DFT results

compound & space group & functional & result & measured \\
\hline
CuGaTeS & Cc & r²SCAN+rVV10 & crystal density 5.45 g/cm^3; E$_{hull}$ (compound itself excluded from the hull) 37 meV per atom; cohesive energy per atom 3.67 eV per atom & - \\
orthorhombic DyZr$_3$Ir$_2$ & #26 & r²SCAN & crystal density 10.67 g/cm^3; E$_{hull}$ (compound itself excluded from the hull) 16 meV per atom; DOS at E$_F$ 0.81 per eV per atom & - \\
monoclinic Cu$_2$MgSiSe$_3$S & #8 & r²SCAN+rVV10 & crystal density 4.48 g/cm^3; E$_{hull}$ (compound itself excluded from the hull) 25 meV per atom; cohesive energy per atom 3.93 eV per atom & - \\
trigonal MgPt$_2$Sn$_2$ & #164 & r²SCAN+rVV10 & crystal density 10.99 g/cm^3; E$_{hull}$ (compound itself excluded from the hull) 72 meV per atom; cohesive energy per atom 4.76 eV per atom; DOS at E$_F$ 0.20 per eV per atom & - \\
triclinic SrMgMn(PO$_4$)$_2$ & #2 & r²SCAN+U & crystal density 3.77 g/cm^3; E$_{hull}$ (compound itself excluded from the hull) 15 meV per atom & - \\
tetragonal Sc$_2$CuGa$_8$ & #123 & r²SCAN & crystal density 6.42 g/cm^3; E$_{hull}$ (compound itself excluded from the hull) 18 meV per atom; cohesive energy per atom 3.53 eV per atom; DOS at E$_F$ 0.34 per eV per atom & - \\
τ-Hf$_2$Co$_{21}$B$_6$ & - & r²SCAN & crystal density 9.45 g/cm^3; E$_{hull}$ (compound itself excluded from the hull) 44 meV per atom; cohesive energy per atom 5.36 eV per atom; DOS at E$_F$ 0.95 per eV per atom & - \\
orthorhombic Ca$_5$Al$_2$ & #72 & r²SCAN & crystal density 1.89 g/cm^3; E$_{hull}$ (compound itself excluded from the hull) 24 meV per atom; cohesive energy per atom 2.68 eV per atom; DOS at E$_F$ 0.34 per eV per atom & - \\
half-Heusler YPtBi & - & r²SCAN+rVV10 & crystal density 10.98 g/cm^3; E$_{hull}$ (compound itself excluded from the hull) -160 meV per atom; cohesive energy per atom 5.47 eV per atom; DOS at E$_F$ 0.01 per eV per atom & - \\
monoclinic GaTaO$_4$ & #12 & r²SCAN & crystal density 7.01 g/cm^3; E$_{hull}$ (compound itself excluded from the hull) 11 meV per atom; cohesive energy per atom 6.37 eV per atom & - \\
orthorhombic Bi$_2$WO$_6$ & #41 & r²SCAN & crystal density 9.24 g/cm^3; E$_{hull}$ (compound itself excluded from the hull) -44 meV per atom; cohesive energy per atom 5.11 eV per atom & Bi2WO6 (Pca21): density = 9.5 g/cm³ \\
monoclinic ZnMo$_2$O$_7$ & #4 & r²SCAN & crystal density 3.39 g/cm^3; E$_{hull}$ (compound itself excluded from the hull) 52 meV per atom; cohesive energy per atom 5.23 eV per atom & - \\